| crystal | space group | system | theory | result |
|---|---|---|---|---|
| Na2HgSiS4 | I-42m, No. 121 | under uniaxial strain of -4.5% in the [110] direction, other dimensions fixed | r2SCAN | lowest optical phonon frequency at Γ (imaginary shown as negative) 32.94 cm-1 |
| beryllium cadmium sulfide BeCd3S4 | P-43m, No. 215 | -0.5% equibiaxial strain in (001) | PBEsol | lowest optical phonon frequency at Γ (imaginary shown as negative) 54.06 cm-1; orientationally averaged electronic relative permittivity εr,∞ 6.141; n∞ (orientational average) 2.478; birefringence n∥ − n⊥ relative to the optic axis 0.008 |
| copper tin bromide Cu2SnBr6 | R-3, No. 148 | P = 4 GPa | HSE06+D3 | lowest optical phonon frequency at Γ (imaginary shown as negative) 33.81 cm-1 |
| h-ScN | P63/mmc | - | PBEsol | lowest optical phonon frequency at Γ (imaginary shown as negative) 244.1 cm-1 |